Simulation summary

MoSSe, two-dimensional (2D) nanosheet, -0.8% uniaxial strain in its plane, at right angles to a shortest lattice vector by GFN1-xTB (tight binding) -> CBM effective mass 0.57 m₀
InAlGaP3 (Cm) by PBE -> CBM effective mass 0.20 m₀
disodium molybdate (Na2MoO4) (Fd-3m), -1% uniaxial strain along [001] by r²SCAN (remark: doubtful) -> CBM effective mass 4.92 m₀
LaLuTa2S8 (Cm), on the lattice of LaScTa2S8 by r2SCAN+rVV10 -> CBM effective mass 0.45 m₀
Ga2BP3 (Imm2) by r²SCAN -> CBM effective mass 0.34 m₀
In2AlN3 (P3m1), -2% biaxial strain in the (0001) plane by PBEsol+D3 (remark: doubtful: the gap is so narrow that the bands may be inverted) -> CBM effective mass 0.07 m₀
HfGeSi2O8 (Pmm2) by rVV10 -> CBM effective mass 0.40 m₀
kochkarite (PbBi4Te7) (P-3m1), -0.75% biaxial strain in the (0001) plane by PBE+D3(BJ) -> CBM effective mass 0.11 m₀ [experimental value: PbBi4Te7 (P-3m1): electron mass = 0.29 m_e (effective carrier mass, strongly degenerate n-type, plasma edge reflectivity)]
KNaSeO4 (P-3m1) by optB88-vdW -> CBM effective mass 0.55 m₀
Y4ZnN4O (P-43m) by PBEsol -> CBM effective mass 0.40 m₀
Hg2Ge2N3Cl3 (R3) by r²SCAN -> CBM effective mass 0.13 m₀
AuGaAsCl (I2_12_12_1) by PBE (remark: doubtful: the gap is so narrow that the bands may be inverted) -> CBM effective mass 0.09 m₀
Hf2ZrTiO8 (P-42m), +1.5% uniaxial strain along [100], other dimensions held by LDA (remark: doubtful) -> CBM effective mass 2.06 m₀
Pb2ZrGeN4 (Cm), -1% biaxial strain in the (100) plane by LDA -> CBM effective mass 0.45 m₀
lithium metatantalate (LiTaO3) (R-3c), +1.5% biaxial strain in the (0001) plane by r²SCAN (remark: doubtful) -> CBM effective mass 0.64 m₀
Cd3ZnS4 (Pm) by LDA -> CBM effective mass 0.11 m₀
Ba3ZrSn2O9 (Cmmm), on the lattice of Ba3ZrTi2O9 by r²SCAN -> CBM effective mass 0.35 m₀
indium monoiodide (InI), two-dimensional (2D) nanosheet, +1% uniaxial strain in its plane, at right angles to a shortest lattice vector, other dimensions held by LDA -> CBM effective mass 0.20 m₀
RuAs4 (P-1) by PBE -> CBM effective mass 0.40 m₀
Ge5SiN8 (Pm), at 20 GPa by PBE+D3(BJ) -> CBM effective mass 0.33 m₀
Ge2STe (Cm) by PBEsol (remark: doubtful: the gap is so narrow that the bands may be inverted) -> CBM effective mass 0.11 m₀
ScGaAl2N4 (Pm), +3% biaxial strain in the (010) plane by revPBE -> CBM effective mass 0.31 m₀
monoclinic aluminum orthoniobate, +1% uniaxial strain along [001] by PBE -> CBM effective mass 1.25 m₀
GeSe, sheet, +0.8% biaxial strain in its plane by PBE -> CBM effective mass 0.20 m₀